H-terminated Si(100)-(2×1) (one H per dimer atom) vs. a-SiO$_2$ (4.1 OH/nm²), initial uptake of methylsilane with no inhibitor, precursor partial pressure 10 Pa | transition-state theory on rev-vdW-DF2//r²SCAN+rVV10 (no better than guessing on published processes) (remark: this method missed its lab check on sticking probabilities; first steps on ideal surfaces, not a film's selectivity; one patch of a glass that a learned potential made; the slab has a lower form; this approach missed its lab check on selectivity) | common logarithm of the H-terminated Si to SiO$_2$ uptake-rate ratio at T = 400 °C -5.5 | common logarithm of the H-terminated Si to SiO$_2$ uptake-rate ratio at T = 500 °C -4.7 | common logarithm of the H-terminated Si to SiO$_2$ uptake-rate ratio at T = 600 °C -4.6